We ran r2SCAN+rVV10 on the band of the C-C stretch of CH bonded to two C and Hf (the lower in wavenumber of 2 such; one mode per cell) at the reacting site after the step O-Hf(C5H5)(NMe2)(OH)* + H2O → O-Hf(C5H5)(OH)2* + HNMe2 (earlier: HfCp(NMe2)3 binds at O-H and loses NMe2 as HNMe2, then H2O replaces the grafted group's NMe2 with OH, releasing HNMe2) on α-cristobalite SiO2(101) with 4.9 single silanols per nm² (1.6 nm² cell) (remark: such values missed their lab check in r2SCAN+rVV10; the product may have lower forms) and found that its harmonic wavenumber is 1145 cm-1 and its harmonic wavenumber with D in place of H is 1086 cm-1.
When Ru(Me-amd)2(CO)2 adsorbed on Ru(0001) precovered with 3.8 NH per nm² (1.59 nm² cell, Me-amd: N,N'-dimethylacetamidinate) is calculated with RPBE//rev-vdW-DF2 (remark: the same calculation in rev-vdW-DF2 missed its lab check on clean surfaces), the adsorption energy (negative if bound) is 0.48 eV and the change in adsorption energy from the clean surface (positive if weaker) is 1.27 eV.
We ran DFT-HSE06 on Fe_Mo+V_Se defect complex in free-standing 2H-MoSe2 single layer (remark: the spin is unsure; may be a broken-symmetry spin state; such sites, shapes and spins missed their lab check) and found that its net spin moment (charge 0) is 2 μB and its net spin moment (charge -1) is 1 μB.
When a rhodium-for-niobium substitution (Rh_Nb) in NbB2 (P6/mmm, no. 191) is calculated with PBEsol on r2SCAN geometries (remark: not checked against measurements), the solution energy (against bulk Rh and bulk Nb) is 2.55 eV.
We ran RPBE//r2SCAN+rVV10 on the ligand transfer F* + BCl3 → Cl* + BFCl2, which hands Cl to a top La atom (originally bonded to 9 F; already with 2 Cl in place of as many F) on LaF3 (0001) (1.33 nm² cell) (remark: r2SCAN+rVV10 missed its lab check on barriers; a more strongly bound state lies off this path; other bonds change too; the saddle may be that of another motion) and found that its overall barrier (largest rise from any state to a later one, desorption included) is 0.17 eV.
When the recoil ejection of H from the surface of H-passivated Si(100)-2×1 (one H on every dimer atom) after an uptake of 5.1 HCl/nm² (kick along the outward normal to the H atom, which has 1 H-Si bond to the surface and lies 1.55 Å below the highest atom, 1.18 nm² cell at 0 K, one trajectory after a recoil of 4.123 eV) is calculated with r2SCAN molecular dynamics, the rise of the H (at 1.98 fs) is 0.54 Å, the rise of the H (at 4.31 fs) is 1.06 Å, the rise of the H (at 7.44 fs) is 1.54 Å, the rise of the H (at 12.57 fs) is 2.02 Å, the rise of the H (at 25.32 fs) is 2.53 Å and the rise of the H (at 62.42 fs) is 3.01 Å.
When the reaction AlCl* + F* + HCl(g) → AlCl2* + HF(g) at a top Al atom (originally bonded to 6 F) on six-coordinate site of α-AlF3(01-12) (1.92 nm² cell) is calculated with r2SCAN+rVV10 (remark: not checked against measurements; a state may be metastable), the reaction energy of the ligand's uptake is 0.89 eV.
When the gas-phase reaction Ru(cyclo[CHCHCHCHN])(EtCp) + SiH(OSiH3)3 → RuH(cyclo[CHCHCHCHN]) + Si(OSiH3)3(cyclo[C(CH2CH3)CHCHCHCH]) (second reactant: a molecular model of a hydride; surface modeled: silica) is calculated with ωB97M-V//ωB97X-D3(BJ) (remark: not checked against measurements), the reaction enthalpy at 298 K is 331.6 kJ/mol, the Gibbs energy of reaction at 100 °C and 1 bar is 326.0 kJ/mol, the Gibbs energy of reaction at 200 °C and 1 bar is 324.4 kJ/mol, the Gibbs energy of reaction at 300 °C and 1 bar is 322.7 kJ/mol and the Gibbs energy of reaction at 400 °C and 1 bar is 320.9 kJ/mol.
We ran DD-PBE0 on O_i in a-In-Zn-O (In:Zn = 1:3) (at a site where it rests at charge 0 as a peroxide ion, with O bonded to Zn at 1.98 Å, Zn at 2.00 Å, and O bonded to Zn at 1.99 Å, In at 2.14 Å) (remark: a learned potential made the glass; not checked against measurements, and a related check on crystals missed; a single hole may be bound too weakly; one site in one model; includes a lasting rearrangement of the glass) and found that its effective correlation energy U is -1.07 eV.
When the band of the C-H stretch of CH3 bonded to N (the higher in wavenumber of 2 such; 2 modes per cell) at the reacting site before the step NMe2* → MeN=CH2* + H* (earlier: NMe2 is adsorbed alone) on bare Mo(110) (1.1 nm² cell) is calculated with r2SCAN+rVV10, the mean length of the stretching bonds is 1.099 Å and the Cartesian force constant between the bond's two atoms (along the bond) is 28.1 eV/Å².
We ran r2SCAN+rVV10 on the reaction O-H* + O-Ti(OH)3* → (O)2Ti(OH)2* + H2O (condensation; following O-H* + TiCl4 → O-TiCl3* + HCl and then O-TiCl3* + H2O → O-TiCl2(OH)* + HCl and then O-TiCl2(OH)* + H2O → O-TiCl(OH)2* + HCl and then O-TiCl(OH)2* + H2O → O-Ti(OH)3* + HCl; the grafted Ti is bonded to one O and two OH of the surface) on hydroxylated α-Al2O3(0001) with 15.3 bridging OH per nm² (1.37 nm² cell) and found that its highest occupied level of the slab (before the step, relative to vacuum) is -5.98 eV, its lowest unoccupied level of the slab (before the step, relative to vacuum) is -1.74 eV and its change in the cell's outward dipole (at the transition state, from the surface before the step) is 0.10 e Å.
We ran PBEsol on HSE06 geometries on Ni on Ti's site in anatase TiO2 (I41/amd) (charge +1, spin 1/2, about Cs symmetry, nucleus: Ni with 6 O at 1.84 to 1.88 Å, part of the defect, 1.84 Å from the atom with the most spin) (remark: transition-metal guests' couplings missed their lab check; a lower, rearranged state exists) and found that its isotropic ⁶¹Ni hyperfine coupling a is 17.1 MHz and its axial ⁶¹Ni hyperfine coupling b (A∥ = a + 2b) is 9.50 MHz.